Simulation summary

PaSO [F-43m]
functional: LDA
remark: doubtful: it includes the strain energy of another functional's geometry
alloy formation enthalpy from the Fm-3m parent compounds PaO2 and PaS2: 521.8 meV atom⁻¹